Q: What does r2SCAN+D3(BJ)-ATM give for the As_S defect in BaIn₂S₂Se₂ in Cccm (1 out of 8)?
A: The net spin moment of the cell is 1 μB and the largest spin moment on one atom is 0.477 μB.

Task: estimate the OFR2 result for the In_Te[0] defect in In₂STe₂ in Fdd2 (relative to the pure elements, supercell of 30 atoms) (remark: doubtful: it includes the strain energy of another functional's geometry).
Answer: formation energy 1.39 eV

Task: estimate the SCAN+rVV10 result for ZnIn₄P₄S in R3m (remark: doubtful: it includes the strain energy of another functional's geometry).
Answer: formation energy -0.41 eV/atom

Q: What does r2SCAN+rVV10 give for the (101̄1) RaAs₂O₆ surface in P3̄1m (10.4 Å thick film)?
A: The electron affinity is 3.30 eV.